Calculated properties

crystal & symmetry & system & method & remark & result \\
\hline
AlGaNb₂O₈ & Cm & +1% [001] uniaxial strain & r2SCAN meta-GGA & - & total energy per atom referenced to zero strain 0.808 meV/atom; tension-positive uniaxial stress 2.296 GPa \\
In4SiS3 & P2/c & - & r2SCAN meta-GGA & - & theoretical density 5.485 g/cm³; ⟨d_NN⟩ 2.721 Å; cell length a 6.786 Å; length of lattice vector b 8.049 Å; lattice parameter c 6.838 Å; β angle of the conventional unit cell 108.9 ° \\
C₁₀H₁₂Sb₂O₄ & P-1 & - & rVV10 & doubtful & hole conductivity effective mass (directional harmonic mean) 3.446 mₑ \\
AcCuF₆ & R-3m & - & HSE06 hybrid DFT & not the ground state & formation energy -2.95 eV atom⁻¹ \\
Na₂TaNbO₆ & R3 & - & r2SCAN meta-GGA & - & computed bandgap energy 3.29 eV \\
In₅Bi₃S₃ & Pmm2 & - & AM05 & doubtful: it includes the strain energy of another functional's geometry & formation energy -0.14 eV atom⁻¹ \\
Au₄Hg₃ & Immm & - & HSE06 hybrid DFT & doubtful: it relaxed to a cell whose proportions differ from the given one's by over 8% & computed bandgap energy 0.00 eV \\
ZnPbTeO₆ & P312 & - & r2SCAN meta-GGA & - & theoretical density 7.646 g/cm³; ⟨d_NN⟩ 1.977 Å; cell length a 5.195 Å; lattice parameter c 4.611 Å; mean distance d_avg of the 6 nearest atoms from the Zn site 2.057 Å \\